We ran PET-MAD-S 1.6+D3(BJ) (machine-learned potential) on a 2D sheet of In$_{2}$SeS (P3m1, No. 156) (2 layers) and found that its cleavage energy is 0.3 J/m².
We ran DFT (PBE) on the (100) facet of RuIrNiSi$_{6}$ (Imm2, No. 44) (7.8 Å film) and found that its work function is 4.9 eV.
We ran DFT-LDA on neutral antisite Ge on the Sn sublattice (next to 3 S and 3 Se) in a sheet of Sn$_{2}$GeS$_{2}$Se$_{4}$ (27-atom cell, from the pure elements) (remark: doubtful: it includes the strain energy of another functional's geometry) and found that its formation energy is 0.7 eV.
When the (110) facet of MnFeNi (I4mm, No. 107) (3.4 Å film) is calculated with DFT (PBEsol), the calculated band gap is 0.0 eV.